clean RuAl(110), C atom (bonded to 3 H and Pt, and to 2 Ru of the surface) of intact adsorbed Pt(MeCp)Me3, coverage 1.00 per nm²; PBEsol ΔSCF on r²SCAN+rVV10 geometries (remark: its lab check passed, but had no case like this; partly dissociated, with a bond stretched by over 18%; at best metastable, as a reacted form is lower); C 1s XPS peak position on a Fermi-referenced binding-energy scale calibrated with one measured line 284.37 eV